amorphous SiO2 with 4.1 OH per nm², O atom (in a molecule with no bond to the surface; bonded to C; one of 3 alike) of intact adsorbed tricarbonyl(1,3-cyclohexadiene)ruthenium, coverage 0.69 per nm² / r2SCAN on r2SCAN+rVV10 geometries (remark: one small patch, and a learned potential made the glass; the surface is metastable, as it has a lower form) / initial-state Bader charge of O (no core hole) -1.16 e / Bader charge of O with the core hole (hole charge included) -0.69 e / ΔN_Bader of the adsorbate (core-hole state minus ground state, overestimates charge transfer) 0.05 / range (max − min) of O 1s shifts over like atoms in the initial-state approximation 0.35 eV